| formula | symmetry | case | functional | remark | result |
|---|---|---|---|---|---|
| Ba2HfO4 | I4/mmm | Ba_Hf defect | r2SCAN with HSE06 band edges | further charges may be stable | classical activation energy for non-radiative electron capture by a centre of charge -1 0.53 eV |
| CsNO2 | P3121 | Ba on Cs's site | r2SCAN with HSE06 band edges | further charges may be stable | classical barrier for nonradiative hole capture in charge state 0 0.22 eV |
| SrMgSbF | P4/nmm | Co_Mg defect | r2SCAN with HSE06 band edges | further charges may be stable | classical barrier for nonradiative hole capture in charge state -1 0.27 eV |
| SrTiO3 | R-3c | interstitial Ti | r2SCAN with HSE06 band edges | further charges may be stable; By its imaginary polar vibration the perfect crystal would distort at 0 K, and these numbers are for the undistorted form | classical barrier for nonradiative hole capture in charge state +3 1.27 eV |
| Mg3HgO4 | Cmmm | Ni on Mg's site, site 2a at 0 0 0 | r2SCAN with HSE06 band edges | - | classical activation energy for non-radiative electron capture by a centre of charge +2 0.05 eV |
| Mg2Ti3O8 | P6_3mc | O_i defect | r2SCAN with HSE06 band edges | further charges may be stable | classical activation energy for non-radiative electron capture by a centre of charge +1 0.27 eV |
| TiGeO4 | Cmmm | V on Ti's site | r2SCAN with HSE06 band edges | - | classical barrier for nonradiative hole capture in charge state 0 0.23 eV |
| NaVO2F2 | P2_1 | Cl_O defect, 2a (0.22, 0.04, 0.56) | r2SCAN with HSE06 band edges | further charges may be stable | classical barrier for nonradiative hole capture in charge state 0 1.02 eV |
| Zn3InGaO6 | R3m | Fe_Zn defect, 3a (0, 0, 0.12) | r2SCAN with HSE06 band edges | further charges may be stable | classical activation energy for non-radiative electron capture by a centre of charge +2 0.54 eV |
| Sr2ZrO4 | Pbam | Fe_Zr defect | r2SCAN with HSE06 band edges | further charges may be stable | classical activation energy for non-radiative electron capture by a centre of charge 0 0.60 eV |
| Ba3(VO)2(PO4)4 | P-1 | K_Ba defect, Wyckoff 2i, at 0.42 0.79 0.41 in direct coordinates | r2SCAN with HSE06 band edges | further charges may be stable | classical activation energy for non-radiative electron capture by a centre of charge 0 0.16 eV |
| Ta2O3(TeO3)2 | P2_1/c | O_i defect | r2SCAN with HSE06 band edges | further charges may be stable | classical activation energy for non-radiative electron capture by a centre of charge +1 0.09 eV |
| YVO4 | Cmcm | Y_i defect | r2SCAN with HSE06 band edges | further charges may be stable | classical barrier for nonradiative hole capture in charge state +2 0.85 eV |
| InGa3O6 | Cm | Mg on Ga's site, site 2a at 0.49 0 0.52 | r2SCAN with HSE06 band edges | The perfect crystal gains by a distortion that a defect or a carrier set off in another calculation, so it is probably unstable at 0 K, and these numbers are for the undistorted form | classical activation energy for non-radiative electron capture by a centre of charge 0 0.10 eV; emission peak energy for radiative electron capture in charge state 0 0.65 eV |
| Sr2TiO(PO4)2 | Cc | Al_Ti defect | r2SCAN with HSE06 band edges | further charges may be stable | classical activation energy for non-radiative electron capture by a centre of charge 0 0.21 eV |
| Sr2CaO3 | P-3m1 | Fe on Ca's site | r2SCAN with HSE06 band edges | - | classical barrier for nonradiative hole capture in charge state 0 0.52 eV |